With LAK on r2SCAN geometries, we obtain for In2O3 (Ia-3) with Si on 6.25% of the In sites (1.9×10²¹ cm⁻³) (periodic array of neutral dopants, site beside 6 O, at the undoped r2SCAN lattice, site symmetry -3, no spin-orbit coupling) (remark: not checked against measurements; another form is close in energy, and other methods may prefer it) a n/N_D of 1.
With transition-state theory on ωB97M-V//PBE0-D3(BJ), we obtain for the gas-phase reaction Ge(iPr)Cl3 → GeHCl3 + propene (remark: not checked against measurements) a log10(k∞/s⁻¹) at 200 °C of -27.0, a log10(k∞/s⁻¹) at 300 °C of -19.9 and a log10(k∞/s⁻¹) at 400 °C of -15.0.
With rev-vdW-DF2, we obtain for the reaction NH3* + F* → NH2* + HF* on Rh(111) a TS N···H distance (bond cleavage) of 1.60 Å, a length of the forming H-F bond in the transition state of 1.01 Å, an abs(ν_imag) at the TS, rigid slab of 270 cm⁻¹, a q_Bader(ads) at the TS of -0.40 e and a ZPE correction to E_a,fwd of -0.10 eV.
With LAK on r2SCAN geometries, we obtain for an O atom (bonded to 1 In and 3 Zn; 3.35 Å from the defect) at interstitial H (charge +1; as a hydroxyl; nearest metals Zn at 2.5 Å, In at 2.6 Å, Zn at 2.6 Å, In at 2.8 Å and In at 3.0 Å) in InGaZnO4 (amorphous, low density, 4.75 g/cm³) (remark: such values missed their lab check; a learned potential made the glass) a ¹⁷O quadrupolar coupling constant C_Q of -2.79 MHz.
With r2SCAN, we obtain for Sn on In's site in zinc-blende InP (F-43m) (charge +1) an off-center displacement of Sn of 0.00 Å.
Calculations on a bilayer of WSSe (S-W-Se from the bottom) on WSSe (Se-W-S from the bottom) midway between AbA BcB and AbA CaC stacking (stacking read from the bottom up, capitals denote anions, perpendicular displacement field D/ε0, positive from bottom to top, ions clamped) with r2SCAN+rVV10 (remark: not checked against measurements) yield an energy relative to AbA BcB stacking at 2 V/nm of 14.59 meV per unit cell.
With r2SCAN-D4//PBE0-D3(BJ), we obtain for the gas-phase reaction TiI4 → TiI3 + I (remark: not checked against measurements) a molar reaction enthalpy at 298 K of 257.4 kJ/mol.
Calculations on gaseous WF6(SMe2) (name: (dimethyl sulfide)hexafluorotungsten) with binary-encounter-Bethe (BEB) theory on Hartree-Fock orbitals with an ωB97M-V threshold (remark: not checked against measurements; Hartree-Fock's electronic state may differ from DFT's) yield a total electron ionization cross section at 100 eV of 16.6 Å², a total electron ionization cross section at 200 eV of 14.8 Å², a total electron ionization cross section at 500 eV of 9.54 Å² and a total electron ionization cross section at 1000 eV of 6.01 Å².
Calculations on an O atom (bonded to 1 In, 1 Ga and 1 Zn; 2.91 Å from the defect) at interstitial H (charge +1; as a hydroxyl; nearest metals Ga at 2.4 Å, In at 2.6 Å, In at 2.6 Å, Zn at 2.7 Å and In at 2.8 Å) in amorphous In-Ga-Zn-O (In:Ga:Zn = 3:1:2) with r2SCAN (remark: not checked against measurements; a learned potential made the glass; without the cell's charged background, about 0.2 eV higher per unit of positive charge; with the core hole its sign may differ) yield an initial-state O 1s core-level shift (CLS) from the mean O binding energy in the defect-free film of 0.18 eV and an O 1s binding energy shift in the initial-state approximation, relative to the same atom without the defect of 0.13 eV.
With HSE06+D3(BJ)//r2SCAN+rVV10, we obtain for the clean MgO(100) surface with an adsorbed Cu_2 cluster (lowest-energy geometry found, no chemical reaction with the support) (remark: the same calculation in r2SCAN+rVV10 missed its lab check) a binding energy per atom relative to isolated adatoms (positive = bound) of 0.69 eV, a dissociation energy for loss of one atom as an isolated adatom of 1.39 eV and an energy released per atom on forming the adsorbed cluster from free gas-phase atoms (positive if exothermic) of 1.80 eV.
With PBEsol on r2SCAN+rVV10 geometries, we obtain for a shorted capacitor of polar (Pca21) Hf0.5Zr0.5O2 (001) between W(110) electrodes (8 cation planes thick, ordered alloy, bcc W strained to fit the film, abrupt single-domain model, polarization counted from cubic fluorite, with 1/6 O removed for each outermost cation at its top interface, at the bottom electrode) (remark: the same calculation in r2SCAN+rVV10 missed its lab check; includes any change in the interface's bonding) an n-type SBH difference between polarization states (away from minus toward the electrode) of -0.26 eV.
Calculations on the process SeOF4(g) + e⁻ → SeF4(g) + O⁺(g) + 2e⁻ with PBE0-D3(BJ)//ωB97X-D3(BJ) (remark: not checked against measurements) yield a minimum energy thermochemically required for the reaction at 0 K of 15.62 eV.
With HSE06, we obtain for AlB2-type lutetium diboride (after r2SCAN structural relaxation) a ballistic conductance per unit area across the (0001) plane of 0.596 ×10¹⁵ S/m², a ballistic conductance per unit area across the (10-10) plane of 0.651 ×10¹⁵ S/m², a ballistic conductance per unit area across the (11-20) plane of 0.647 ×10¹⁵ S/m² and a ballistic conductance per unit area across the (10-11) plane of 0.639 ×10¹⁵ S/m².
With r2SCAN, we obtain for the phosphorus-phosphorus pair (P_N–P_N) in gallium nitride (lowest-energy structure taken separately for each charge) (remark: not checked against measurements) a min eig(P_ij), elastic dipole tensor, q = +2, E_F − E_VBM = 0 (positive for expansion) of 18.0 eV, an intermediate principal component of the defect elastic dipole in charge state +2, Fermi energy at the valence-band maximum, positive for a defect that expands the host of 39.3 eV and a maximum eigenvalue of the elastic dipole tensor P_ij for q = +2 and E_F = E_VBM (positive = expansive) of 43.2 eV.
Calculations on a C atom (in C2H5O2; bonded to 3 H and C) of reacted acetic acid (turned into C2H5O2 (with H from the slab, on Si)) on Si(110), with one H on each top Si atom (coverage 0.80 per nm²) with r2SCAN ΔSCF on r2SCAN+rVV10 geometries (remark: other products may be lower) yield an E_B(C 1s) (adsorbate-free surface E_vac = 0, calibrated to one experimental line) of 289.80 eV.
Calculations on the aqueous cleavage of the Ga-P bond of Ga(OH)2(H2O)-PH2 (a cluster model of GaP) by HBr (3 further explicit waters, etchant at 1 mol/L, its parts already together, a path on which the metal first binds the new group) with ωB97M-V/SMD//B3LYP-D4 (remark: this method missed its lab check; includes the metal's uptake of water; the metal may hold too few waters) yield an E_elec(PC) rel. to isolated reactants of -91.2 kJ/mol.
With PBE0-D3(BJ), we obtain for gaseous TaCl4(SH) a shortest center-to-ligand Ta-Cl distance of 2.266 Å, a longest Ta–Cl distance from central atom to ligand of 2.305 Å, a coordination bond length Ta-S, central atom to ligand of 2.363 Å, an intrinsic atomic orbital (IAO) charge of the central Ta atom of 1.24 e and a QTAIM charge on the central Ta of 2.52 e.
With HSE06 on r2SCAN geometries, we obtain for an O atom (bonded to 1 In and 3 Ga at 1.86 to 2.17 Å) in indium gallium oxide (amorphous, 1 In per 1 Ga) (melt-quench model no. 2, without defects) (remark: such values missed their lab check; a learned potential made the glass) a ¹⁷O quadrupolar coupling constant C_Q of -3.60 MHz.
Calculations on a Si dangling bond (backed by two Si and one Ge, a centre of the Pb family) with B in place of the Si (charge -1; spin moment 1 μB; 1.1 Å into the Si0.5Ge0.5 from the interface; nearest its centre are B at 0.0 Å, Si at 1.9 Å and Si at 2.0 Å) in a stack of SiO2 on Si0.5Ge0.5(001) strained to Si with PBEsol on HSE06 geometries (remark: atoms' shifts narrowly missed their lab check; one small model of the interface; the alloy is an ordered stand-in) yield a defect-induced initial-state Si 2p core-level shift for one atom 1.9 Å from the defect center of -0.58 eV, a defect-induced initial-state Si 2p core-level shift for one atom 2.0 Å from the defect center of -0.47 eV, a defect-induced initial-state Ge 2p core-level shift for one atom 2.1 Å from the defect center of -0.44 eV, a defect-induced initial-state O 1s core-level shift for one atom 3.0 Å from the defect center of -0.45 eV, a defect-induced initial-state O 1s core-level shift for one atom 3.2 Å from the defect center of -0.42 eV and an average initial-state Ge 2p BE shift due to the defect for 2 atoms 3.5 Å from its center of -0.35 eV.
With PBE0-D3(BJ)/SMD//B3LYP-D4 with no outer waters and a literature proton hydration energy, we obtain for the deprotonation of [Au(OH)(H2O)] to [Au(OH)2]⁻ and H⁺ in aqueous solution (remark: the same calculation in ωB97M-V/SMD missed its lab check; the method's mean absolute error on like measurements is 4.1 log units) a pKa (25 °C) of 7.9.
With LAK on r2SCAN geometries, we obtain for an O atom (bonded to 1 Ga and 2 Zn at 1.80 to 1.99 Å) in amorphous In-Ga-Zn-O (In:Ga:Zn = 1:3:6) (melt-quench model no. 2, without defects) (remark: such values missed their lab check; a learned potential made the glass) a ¹⁷O quadrupolar coupling constant C_Q of 5.17 MHz.
Calculations on an ordered monolayer of the thiol C8H18S (R-SH → RS* + H*, R = octyl, H* on a surface anion) on clean α-Al2O3(0001) surface with r2SCAN+rVV10 on rev-vdW-DF2 geometries (remark: not checked against measurements; a small difference, which magnifies errors) yield a reaction energy per additional molecule as coverage goes from 2.56 to 3.41 nm⁻² (negative if favourable) of -1.8 eV and a reaction energy per additional molecule as coverage goes from 3.41 to 5.11 nm⁻² (negative if favourable) of -2.1 eV.
Calculations on conversion of the ring species cyclo[CH2CH2CH2CH2CH]* to cyclo[CH2CH2CH2CHCH]* with release of H* onto Al/Co-terminated CoAl(110) with optB88-vdW//rev-vdW-DF2 (remark: the same calculation in rev-vdW-DF2 missed its lab check) yield an activation barrier relative to the adsorbed reactant of 0.06 eV.
Calculations on a pseudomorphic Zn film on Cu(110) with RPBE (remark: the same calculation in r2SCAN+rVV10 missed its lab check on wetting) yield an energy change per atom on transferring metal from its unstrained bulk to monolayer 1 (negative when it wets) of -0.43 eV, an energy change per atom on transferring metal from its unstrained bulk to monolayer 2 of -0.01 eV, an energy change per atom on transferring metal from its unstrained bulk to monolayer 3 of -0.03 eV, an excess surface energy of the monolayer-covered substrate over the bare substrate, bulk-metal reference of -0.72 J/m², a −E_ads per atom for the first monolayer, relative to free atoms (positive = bound) of 1.17 eV and an overlayer-to-subsurface energy difference per atom, E_sub − E_surf, for the first ML capped by one substrate layer of 0.20 eV.